Computed values

| Formula | Symmetry | Method | Atomic volume [A^3/atom] |
|---|---|---|---|
| Ga3AsN2 | Cmc21 | DFT-r2SCAN | 14.4 |